DFT results

compound  space group  system  method  remark  result
CuUBa2O6  I4/m  S substitutional on O (S_O) (4-fold site), substituted fraction x = 1/18  PBEsol+U  doubtful  M_tot per cell 3 μB
IrLi3O4  P-1  Mg substitutional on Li (Mg_Li) (site 1 of 2), substituted fraction x = 1/18  r²SCAN+D3(BJ)-ATM  doubtful  M_tot per cell 0.347 μB; maximum local spin moment 0.877 μB
In2ZnTi  P4/mmm  Mn substitutional on Ti (Mn_Ti), dopant: Mn, 12.5%  DFT-PBEsol  doubtful  M_tot per cell 3.8 μB
K2S2O5  P21/m  neutral K vacancy (site 2 of 2), 36-atom cell  DFT-PBEsol  -  M_tot per cell 1 μB; maximum local spin moment 0.051 μB
SiN2  Pa-3  Ag substitutional on Si (Ag_Si), substituted fraction x = 1/16  r²SCAN+D4  -  M_tot per cell 1 μB; maximum local spin moment 0.334 μB
Zn6SSe2Te3  P3m1  neutral Zn monovacancy (V_Zn) (site 1 of 6), cell size N_atoms = 36  DFT-r2SCAN  doubtful  M_tot per cell 0.352 μB; maximum local spin moment 0.040 μB
Zn2TlCsSb2  P-3m1  neutral Zn monovacancy (V_Zn), cell size N_atoms = 24  SCAN+rVV10  doubtful: the moment doesn't fit the electron count, so bands are partly filled on this k-mesh  M_tot per cell 0.778 μB; maximum local spin moment 0.092 μB
ordered Ga0.625Al0.375P0.25As0.75  Pm  neutral P monovacancy (V_P) (next to 2 Al and 2 Ga), cell size N_atoms = 32  r²SCAN+D4  doubtful  M_tot per cell 0.333 μB; maximum local spin moment 0.041 μB
ordered Hg0.25Zn0.75Se0.5Te0.5  P3m1  In substitutional on Zn (In_Zn) (next to 4 Se), substituted fraction x = 1/12  DFT (LDA)  doubtful: the moment doesn't fit the electron count, so bands are partly filled on this k-mesh  M_tot per cell 0.607 μB; maximum local spin moment 0.230 μB
Ga2BP3  P3m1  neutral Ga vacancy (site 4 of 4), 48-atom cell  PBEsol+SOC  doubtful  M_tot per cell 0.988 μB
PuO2  Fm-3m  N substituting for O, 1 in 16  TM  -  M_tot per cell 31 μB; maximum local spin moment 4.089 μB
ordered Rb0.5Na0.5HgBr3  R-3  Ga substitutional on Hg (Ga_Hg), substituted fraction x = 1/8  DFT-r2SCAN  -  M_tot per cell 0.998 μB; maximum local spin moment 0.389 μB
Mo4S7Te  P3m1  neutral Mo vacancy (site 4 of 4), 36-atom cell  DFT (LDA)  doubtful  M_tot per cell 0.001 μB
zinc-blende beryllium selenide  -  Au substitutional on Be (Au_Be), substituted fraction x = 1/27  DFT-r2SCAN  doubtful  M_tot per cell 1 μB
VH4O2Cl2  C2/m  neutral Cl self-interstitial (Cl_i), cell size N_atoms = 45  TASK  not the ground state  M_tot per cell 14 μB; maximum local spin moment 2.673 μB
HgCd2Mg3S6  P3m1  Ga substitutional on Hg (Ga_Hg), substituted fraction x = 1/4  M06-SX  doubtful  M_tot per cell 0.500 μB; maximum local spin moment 0.041 μB
FeSi-type ruthenium monosilicide  P213  Rh substitutional on Ru (Rh_Ru), substituted fraction x = 1/16  r²SCAN+D3(BJ)  doubtful: the moment doesn't fit the electron count, so bands are partly filled on this k-mesh  M_tot per cell 0.589 μB; maximum local spin moment 0.118 μB
Bi2SrS4  R-3m  Sn substitutional on Bi (Sn_Bi), substituted fraction x = 1/8  r²SCAN+rVV10  -  M_tot per cell 1 μB; maximum local spin moment 0.254 μB
ordered Cd0.4Hg0.2Zn0.4S  Cm  neutral Zn monovacancy (V_Zn) (site 1 of 2), cell size N_atoms = 30  DFT-HSE06  doubtful  M_tot per cell 0.250 μB; maximum local spin moment 0.021 μB
ZnPd6Co  P4/mmm  neutral Zn monovacancy (V_Zn), cell size N_atoms = 32  r²SCAN+rVV10  doubtful  M_tot per cell 14.17 μB
silver tantalate  R-3c  Zr substitutional on Ta (Zr_Ta), substituted fraction x = 1/8  DD-PBE0  doubtful  M_tot per cell 1 μB
laitakarite (Bi4Se3)  -  Fe substitutional on Bi (Fe_Bi) (3-fold site), dopant: Fe, 6.25%  r²SCAN+rVV10  doubtful: the moment doesn't fit the electron count, so bands are partly filled on this k-mesh  M_tot per cell 3.445 μB; maximum local spin moment 3.409 μB
TeOF2  Pca21  N substitutional on O (N_O), dopant: N, 12.5%  PBEsol+D3(BJ)  -  M_tot per cell 1 μB; maximum local spin moment 0.298 μB
monoclinic barium carbonate  -  neutral interstitial Cu atom (Cu_i), cell size N_atoms = 40  SCAN+rVV10  -  M_tot per cell 1 μB; maximum local spin moment 0.368 μB